- Y2FePt3Si4 (C222), Y-site La, 1/6 substitution: r²SCAN+SOC density of states within about 0.4 eV of the Fermi level 0.391 states/eV per atom
- TaWMo2 (Imm2): DFT-PBEsol density of states within about 0.4 eV of the Fermi level 0.465 states/eV per atom
- MgIn2Ga2 (P4/mbm): AM05 density of states within about 0.4 eV of the Fermi level 0.437 states/eV per atom
- Ti6V6CrCu2 (Fmmm): DFT-r2SCAN density of states within about 0.4 eV of the Fermi level 1.262 states/eV per atom, energy of mixing from Ti2V2Cu and Ti2V2Cr in the I4/mmm structure 1.950 meV/atom
- Hf2NbAl (P4/mmm), neutral Al-on-Hf antisite defect, 32-site supercell: optPBE-vdW density of states within about 0.4 eV of the Fermi level 0.883 states/eV per atom
- hexagonal ScRuSi: WC density of states within about 0.4 eV of the Fermi level 0.308 states/eV per atom
- ScPdZn4 (F-43m), neutral Pd-on-Sc antisite, 24-atom cell: DFT-r2SCAN (remark: doubtful) density of states within about 0.4 eV of the Fermi level 0.402 states/eV per atom
- Ba2Ga3Sn (Pmm2), Sn-site Sb, 1/4 substitution: OFR2 density of states within about 0.4 eV of the Fermi level 0.451 states/eV per atom